| Crystal | Symmetry | Functional | Result |
|---|---|---|---|
| Sc$_4$NiAu$_2$Zn | R$\bar{3}$m | r2SCAN meta-GGA | elastic tensor component C$_{11}$ 168 GPa; elastic tensor component C$_{12}$ 85.2 GPa; elastic tensor component C$_{13}$ 68.0 GPa; elastic tensor component C$_{33}$ 186 GPa; elastic tensor component C$_{44}$ 36.8 GPa; elastic tensor component C$_{14}$ -8.2 GPa |
| Sc$_4$SnCBi | Cmcm | r2SCAN meta-GGA | plasma frequency ω$_p$ 2.11 eV; RMS Fermi velocity 2.24 ×10⁵ m/s; bulk resistivity × electron mean free path 27.1 ×10⁻¹⁶ Ω m²; minimum plasma frequency 2.05 eV; largest principal value of ω$_p$ 2.17 eV; electrical resistivity times electron mean free path (ρ·λ) for transport along the best axis 26.9 ×10⁻¹⁶ Ω m² |
| LiSrP$_3$O$_9$ | P$\bar{1}$ | r2SCAN shifted to the HSE06 gap | optical absorption edge at 1 μm⁻¹ (direct transitions only) 8.40 eV; computed E$_{onset}$ − E$_g$ 0.76 eV; optical absorption edge at 10 μm⁻¹ (direct transitions only) 9.43 eV; absorption coefficient at 589 nm from direct transitions 0.00 per μm; η$_{max}$ of an ideal 0.5 μm thick solar cell (direct transitions only) 0.0 % |
| Ca3Co8B6 | Fmmm | r2SCAN meta-GGA | ⟨V$_{Bader}$⟩(Ca) 11.7 Å³; ⟨V$_{Bader}$⟩(Co) 12.0 Å³; ⟨V$_{Bader}$⟩(B) 9.1 Å³ |
| La$_2$PdAu$_2$ | C2/m | r2SCAN meta-GGA | shear modulus μ 18.2 GPa; E 50.0 GPa; Poisson ratio 0.37; density 10.3 g cm⁻³; K 58.2 GPa; Ranganathan–Ostoja-Starzewski anisotropy index 1.3 |
| Ti$_6$GeSi$_2$ | P$\bar{6}$2m | r2SCAN meta-GGA | spectral extent of optical hyperbolicity 0.00 eV; mean imaginary part of the interband dielectric function from 800 to 2500 nm 33 |
| Ti$_3$IrO | I4/mcm | r2SCAN meta-GGA | ⟨V$_{Bader}$⟩(Ti) 9.8 Å³; ⟨V$_{Bader}$⟩(Ir) 28.2 Å³; ⟨V$_{Bader}$⟩(O) 9.4 Å³ |
| Pd$_2$AuGa | P4/mmm | r2SCAN meta-GGA | L* value 80; a* (CIELAB colour) 1; b* coordinate in CIELAB colour space 6; metric chroma C*$_{ab}$ 6 |
| BaPdSn2 | R-3m | r2SCAN meta-GGA | ⟨V$_{Bader}$⟩(Ba) 29.9 Å³; ⟨V$_{Bader}$⟩(Pd) 25.1 Å³; ⟨V$_{Bader}$⟩(Sn) 30.0 Å³ |
| Cs$_3$Pb$_2$Cl$_4$F$_3$ | Imm2 | r2SCAN+rVV10 | 3p-projected electron count per Cl site in the occupied bands 5.6; occupied Cl 3p band center relative to the valence band maximum -2.14 eV; 2p-projected electron count per F site in the occupied bands 5.7; occupied F 2p band center relative to the valence band maximum -3.34 eV |
| Hg$_2$RhF$_8$ | P$\bar{1}$ | r2SCAN meta-GGA | E above hull 0.0 meV/atom; cohesive energy E$_c$ 2.88 eV per atom; density 7.14 g cm⁻³; formation energy with SOC -1.654 eV per atom |
| CuSbAsTe | R$\bar{3}$m | r2SCAN+rVV10 | partial DOS of Te 5p states at E$_F$ per eV and Te atom 0.79 |